Simulation summary

Compound, System, Theory, Remark, Result
amorphous Si3N4 surface with 4.3 NH2 nm⁻² and 4.3 NH nm⁻², "HfCl4 adsorbed on a full inhibitor layer of benzotriazole (bound by benzotriazole + NH2* → C6H4N3* + NH3; 3.4 per nm²), less one molecule per cell,, 1.16 nm² of surface per supercell", r2SCAN+rVV10, not checked against measurements; one patch of a glass that a learned potential made; the slab has a lower form, "energy of molecular adsorption, with negative values meaning bound -1.30 eV"
gaseous YCl3(PH3)⁺, "doublet, cation of: trichloro(phosphine)yttrium", ωB97X-D3(BJ), -, Y–Cl interatomic distance (central atom to ligand) 2.428 angstrom; R_Y–P 3.003 angstrom; min ∠Cl-Y-Cl 102 degrees; widest Cl–Y–Cl angle 103 degrees; angle between the Y–Cl and Y–P bonds 64 degrees
[WOF2(OH)(H2O)2]⁰(aq), "distorted octahedron, spin multiplicity 2", B3LYP-D4/C-PCM with no outer waters, -, shortest bonded W–F distance 1.943 angstrom; longest W–F bond distance 1.978 angstrom; W–O_oxo distance 1.715 angstrom; bond distance between tungsten and the hydroxyl oxygen 1.958 angstrom; r_min(W–O_water) 2.140 angstrom; largest W–O_w bond distance 2.349 angstrom
Mo(111) with adsorbed Al(CH3)2Br, -, r2SCAN+rVV10//rev-vdW-DF2, the same calculation in rev-vdW-DF2 missed its lab check, "surface binding energy of the adsorbate, E_b (negative if bound) -3.87 eV; formation energy w.r.t. Al(s) + HBr(g) + CH4(g) + H2(g) -3.64 eV"
gaseous AlMe(NiPr2), name: (diisopropylamido)(methyl)aluminium, binary-encounter-Bethe (BEB) theory on Hartree-Fock orbitals with an ωB97M-V threshold, not checked against measurements, peak electron-impact TICS 24.3 Å²; peak position of the electron-impact ionization cross section 72 eV
hydrogen-covered silicon (110) surface, "reaction GaCl3(g) + H* → GaCl2* + HCl(g) (exchange with a surface group; the two bonds swap partners) at a surface Si atom, slab model with a 1.25 nm² lateral cell", transition-state theory on HSE06-D3(BJ)//r2SCAN+rVV10, not checked against measurements; a higher saddle may lie on the way; other bonds change too, "log10 of the gas-surface reaction rate in s⁻¹ per free site at a reactant gas pressure of 1 Torr and 400 °C -4.0; log10 of the gas-surface reaction rate in s⁻¹ per free site at a reactant gas pressure of 1 Torr and 600 °C -2.6; log10 of the gas-surface reaction rate in s⁻¹ per free site at a reactant gas pressure of 1 Torr and 800 °C -1.6; log10 of the gas-surface reaction rate in s⁻¹ per free site at a reactant gas pressure of 1 Torr and 1000 °C -0.9; log10 k (s⁻¹) for barrier crossing from the adsorbed state, 400 °C 2.3; log10 k (s⁻¹) for barrier crossing from the adsorbed state, 600 °C 4.8"
amorphous oxide with a metal composition of In:Ga:Zn = 2:3:1, "O atom (bonded to 2 In and 1 Ga at 1.85 to 2.10 Å), quenched sample no. 1, free of defects", r²SCAN, such values missed their lab check; a learned potential made the glass, electric quadrupole coupling constant C_Q of the O-17 nucleus 6.13 MHz; asymmetry parameter of the nuclear quadrupole interaction 0.34
w-AlN with 12.5% Si and 4.17% compensating vacancies on the cation sublattice, "σ = 0, single SQS configuration, Al40Si6N48", LDA, not checked against measurements, unit-cell dimension a 3.073 angstrom; lattice constant c 4.917 angstrom
c-BN, "W dopant on a B site (WB), neutral charge state, 1 unpaired electron, defect concentration 1 × 10²⁰ cm⁻³", r2SCAN + T-matrix and Boltzmann transport, this method missed its lab check; leaves out scattering by the defect's spin or reorientation; the force constants are rough, mean phonon-defect scattering rate at 3 THz (force-constant perturbation only) 0.66 ns⁻¹; mean phonon-defect scattering rate at 4 THz (force-constant perturbation only) 2.5 ns⁻¹; mean phonon-defect scattering rate at 6 THz (force-constant perturbation only) 29 ns⁻¹; mean phonon-defect scattering rate at 8 THz (force-constant perturbation only) 310 ns⁻¹; mean phonon-defect scattering rate at 12 THz (force-constant perturbation only) 180 ns⁻¹; mean phonon-defect scattering rate at 16 THz (force-constant perturbation only) 160 ns⁻¹
cubic diamond (C), "substitutional Pt dopant (PtC), net charge +1, 1 unpaired e⁻, 1E20 defects/cc, temperature 300 K, relaxation-time approx., free-carrier scattering omitted", HSE06 (partly with r2SCAN force constants) + T-matrix and Boltzmann transport, "the same calculation in r2SCAN missed its lab check on dopants that give free carriers; leaves out scattering by the defect's spin or reorientation; rough, as its electronic state depends on the k-points; the force constants are rough", phonon frequency f_50 at 50% of the accumulated κ_ph 15 THz; phonon mean free path (MFP) at which cumulative κ reaches 50% of the total 82 nm
"*TiF → *Ti + *F on TiSi2(021) (C49 phase, Si-terminated, a < c < b)", -, optB88-vdW//rev-vdW-DF2, the same calculation in rev-vdW-DF2 missed its lab check, activation energy from the adsorbed reactant 1.05 eV
α-cristobalite SiO2(101) surface with 4.9 single silanol groups per nm², "N atom (in a molecule with no bond to the surface; bonded to H and 2 Si; accepting an H bond from O) of intact adsorbed SiMe3(NHSiMe3), at a coverage of 0.61/nm²", HSE06 ΔSCF on r2SCAN+rVV10 geometries, not checked against measurements, core-level N 1s binding-energy shift (relative to N bonded to H and 2 Si in gaseous SiMe3(NHSiMe3)) 0.47 eV
baddeleyite-type HfO2, "F–H defect pair (F_O–H_i), O site type: 3 × Hf at mean 2.08 Å, spin polarization 0 μB at q = 0 and 1 μB at q = -1", HSE, one charge is never the lowest (negative U); such values missed their lab check, "Franck–Condon energy E_FC in final charge state 0, from the ground-state geometry of initial charge state -1 1.02 eV; Huang–Rhys factor in charge state 0, starting from the geometry of charge state -1 26; ħΩ (charge 0, 0/-1 configuration coordinate) 33 meV; ħΩ (charge -1, 0/-1 configuration coordinate) 29 meV"
P42/nmc tetragonal modification of Hf0.5Zr0.5O2, "epitaxially strained to the (001) plane of the polar phase at +1% biaxial strain, in its own lowest-energy orientation, single Hf16Zr16O64 SQS", r2SCAN+rVV10, -, Hf effective coordination number 6.1; mean interatomic distance from Hf to its bonded neighbors 2.130 angstrom; Zr effective coordination number 6.2; mean interatomic distance from Zr to its bonded neighbors 2.144 angstrom; O effective coordination number 3.1; mean interatomic distance from O to its bonded neighbors 2.137 angstrom
bare Ir(111) slab, "C atom (bonded to H, 2 C and Pt, and to Ir of the surface) of intact adsorbed Pt(MeCp)Me3, at a coverage of 0.98/nm²", r2SCAN ΔSCF on r2SCAN+rVV10 geometries, not checked against measurements, "core-level C 1s binding-energy shift (relative to C bonded to H, 2 C and Pt in gaseous Pt(MeCp)Me3, 1.41, 1.43 and 2.33 Å from its heavy neighbours, after adding the adsorbate-free surface's work function) -0.45 eV; initial-state part of the C 1s shift (relative to C bonded to H, 2 C and Pt in gaseous Pt(MeCp)Me3, 1.41, 1.43 and 2.33 Å from its heavy neighbours, after adding the adsorbate-free surface's work function) 1.96 eV; final-state (screening) part of the C 1s shift (relative to C bonded to H, 2 C and Pt in gaseous Pt(MeCp)Me3, 1.41, 1.43 and 2.33 Å from its heavy neighbours, after adding the adsorbate-free surface's work function) -2.41 eV"
an O vacancy in amorphous In-Ga-Zn oxide (In:Ga:Zn = 10:1:1), "Fermi level at the conduction band minimum, against ½O2", HSE06 (relaxed in HSE06), a learned potential made the glass; not checked against measurements, "σ(E_f,min + E_m,LR) over samples, q = +2 0.20 eV"
amorphous In-Ga-O with In:Ga = 1:1, "O atom (bonded to 3 In and 1 Ga; 2.77 Å from the defect) at an O vacancy holding one H (charge +1; as H on metal; the missing O was bonded to 2 In and 2 Ga; nearest metals In at 2.2 Å, Ga at 2.4 Å, Ga at 2.4 Å, In at 2.8 Å and Ga at 3.4 Å)", LAK on r2SCAN geometries, such values missed their lab check; a learned potential made the glass, electric quadrupole coupling constant C_Q of the O-17 nucleus 2.23 MHz
OH-covered a-InGaZnO4 with 6.9 OH nm⁻², "reaction O-Hf(NMe2)3* + H2O → O-Hf(NMe2)2(OH)* + HNMe2 (co-reactant's ligand exchange; following O-H* + Hf(NMe2)4 → O-Hf(NMe2)3* + HNMe2; the grafted Hf is bonded to one O and one OH of the surface), slab model with a 1.16 nm² lateral cell", rev-vdW-DF2//r2SCAN+rVV10, r2SCAN+rVV10 missed its lab check on barriers; a barrierless path may exist; a higher saddle may lie on the way; one patch of a glass that a learned potential made; other bonds change too; the saddle covers only a later part of the step, "activation energy from the start of the reaction path -0.01 eV; E_TS − E(separated reactants) -1.07 eV; reverse barrier height with respect to the products in their adsorbed state 0.55 eV; E_a,overall incl. desorption (largest energy increase from any state to a later one) 0.74 eV"
wurtzite Al0.67Sc0.33N with As on 2.08% of the anion sites, "stress-free, one quasi-random Al32Sc16N47As cell, single domain", r²SCAN, not checked against measurements, second-order elastic constant C11 304 GPa; second-order elastic constant C12 146 GPa; second-order elastic constant C13 124 GPa; second-order elastic constant C33 219 GPa; second-order elastic constant C44 99 GPa
corundum (Al2O3), "Au dopant on an Al site (AuAl), net charge -2 e", r²SCAN, -, Bader partial charge q on one oxygen atom lying 4.2 Å from the defect center -1.66 e
W(110) (clean surface), "reaction HfCp(NMe2)3 → Hf(C5H5)(NMe2)2* + NMe2* (HfCp(NMe2)3 = (cyclopentadienyl)tris(dimethylamido)hafnium) at a full inhibitor layer of trimethylamine (bound by NMe3 → C3H8N* + ½ H2; 3.4 per nm²), surface cell area 1.48 nm², p = 10 Pa", transition-state theory on optB88-vdW//r2SCAN+rVV10, "not checked against measurements; from a constrained structure, not a true saddle; with estimated vibrations", log10(k/s⁻¹) from the adsorbed state at 250 °C -29.6
gas-phase dissociative ionization e⁻ + Hf(MeCp)(NMe2) → Hf(MeCp)⁺ + NMe2 + 2 e⁻, -, ωB97M-V//ωB97X-D3(BJ), not checked against measurements; a ground state's spin is unsure; spin-contaminated, thermochemical reaction threshold ΔE(0 K) 9.73 eV
an isolated pair of neutral Ne and Ni atoms, "lowest electronic state found, relative to the separate atoms", scalar-relativistic CCSD(T), "not checked against measurements; less sure, as one determinant describes the pair poorly", E_int at R = 2 Å 0.610 eV
single H2 molecule in an interstitial position in amorphous 1:1 Ga-Zn oxide, "site-averaged next to voids, Fermi level at E_c, reference state: gaseous H2", r²SCAN, a learned potential made the glass; not checked against measurements, formation energy of intact H2 in charge state 0 0.12 eV